Calculated properties

HSE06 gives the (100) surface of Sc3Mo4 (space group I4/mmm) (7.9 Å film) an electron work function of 3.4 eV.
HSE06+D3(BJ) predicts that a neutral Cl vacancy in Hg3As2Cl2 (space group P-1) (35-atom cell) (remark: doubtful) has a calculated max. energy gap near EF of 0.880 eV.